DFT results

formula	case	theory	remark	thermodynamic charge-state transition energy (+2/+1) measured from the valence band top of amorphous InGaZnO4 [eV]	thermodynamic charge-state transition energy (+1/0) measured from the valence band top of amorphous InGaZnO4 [eV]
single oxygen vacancy flanked by 2 N that substitute for 2 O, near the interface of amorphous SiO2 on amorphous InGaZnO4	at a depth of 2.2 Å in amorphous InGaZnO4 from interface 1	r2SCAN	one site in one model; the glass itself may hold the carrier; the same calculation in HSE06 missed its lab check	0.48	0.82